First-principles data

r2SCAN+U+rVV10 run on TiVMo2O6 [R3] finished: volume = 11 Å3/atom
r2SCAN+rVV10 run on Ni(NH3)2Br2 [Imm2] finished: volume = 11 Å3/atom
DFT (r2SCAN) run on Ag2CdGeS4 [I-42m] finished: volume = 23 Å3/atom
DFT (PBE) run on Na₄(BO₃)Cl [P-6m2, #187] finished: volume = 16 Å3/atom
r2SCAN+U+rVV10 run on LiMnRuBr₆ [P312, #149] finished: volume = 24 Å3/atom
DFT (r2SCAN) run on Fe₂SeS₃ [Pm, #6] finished: volume = 14 Å3/atom
DFT (r2SCAN) run on Mn₃CN [I4mm, #107] finished: volume = 10 Å3/atom
DFT (r2SCAN) run on Ta3Ga2 [P4/mbm] finished: volume = 16 Å3/atom
r2SCAN+U run on CoV2O5F2 [Pnc2] finished: volume = 13 Å3/atom
r2SCAN+rVV10 run on YPdBr₆ [P-1, #2] finished: volume = 28 Å3/atom
DFT (PBE) run on YbHfO3 [Pnma] finished: volume = 13 Å3/atom
DFT (r2SCAN) run on CoGeS3 [P42/mcm] finished: volume = 22 Å3/atom
hybrid DFT (HSE06) run on BaReO₃N [P-1, #2] finished: volume = 17 Å3/atom
r2SCAN+rVV10 run on K₂SrCr₂O₈ [R-3m, #166] finished: volume = 15 Å3/atom
DFT (r2SCAN) run on CmHfTa₃C₅ [R3m, #160] finished: volume = 12 Å3/atom
DFT (r2SCAN) run on Gd₅Pt₂In₄ [Pbam, #55] finished: volume = 25 Å3/atom
DFT (r2SCAN) run on KPt4Si3 [P4/mmm] finished: volume = 17 Å3/atom
DFT (r2SCAN) run on Pb₃Nb₄O₁₃ [R3m, #160] finished: volume = 15 Å3/atom
DFT (r2SCAN) run on RbTaTe3 [P63/mmc] finished: volume = 36 Å3/atom
DFT (r2SCAN) run on CsCo₂S₂ [I4/mmm, #139] finished: volume = 21 Å3/atom
DFT (r2SCAN) run on RbOH [P4/nmm, #129] finished: volume = 16 Å3/atom
DFT (r2SCAN) run on UOs₂BeSi [P4/nmm, #129] finished: volume = 16 Å3/atom
hybrid DFT (HSE06) run on CaLa₂HfO₆ [R3, #146] finished: volume = 15 Å3/atom
DFT (r2SCAN) run on Ni₂CuSi [Fm-3m, #225] finished: volume = 11 Å3/atom